Computed values

With r2SCAN+U+rVV10, we obtain for Cs₂GaTiI₆ in No. 71 an effective mass of electrons of 3.30 m_0.
Calculations on C₉H₅ClN₂OS in No. 2 with r2SCAN+rVV10 yield an effective mass of electrons of 5.30 m_0.
With r2SCAN+rVV10, we obtain for ordered Rb₁.₅Na₀.₅S in No. 72 an effective mass of electrons of 0.34 m_0.
With r2SCAN+rVV10, we obtain for Pb₃P₂S₈ in No. 198 an effective mass of electrons of 2.20 m_0.
With r2SCAN, we obtain for Sb7O5F11 in C2 an effective mass of electrons of 2.70 m_0.
Calculations on TlPbGaF6 in P312 with r2SCAN yield an effective mass of electrons of 2.00 m_0.
With r2SCAN, we obtain for Cs₂NaFe(CN)₆ in No. 14 an effective mass of electrons of 34.00 m_0.
Calculations on CsRb₂Cl₃ in No. 71 with r2SCAN+rVV10 yield an effective mass of electrons of 0.43 m_0.